Calculated properties

Crystal	Method	Remark	Enthalpy barrier at 298 K with respect to the free reactants on the singlet potential energy surface [kJ mol⁻¹]
gas-phase ligand exchange between HfH₂(CH₃O)₂ and AlH₃ to form HfH₃(CH₃O) and AlH₂(CH₃O)	PBE0-D3(BJ)//ωB97X-D3(BJ)	not checked against measurements; the saddle lies below the separated products	-68.8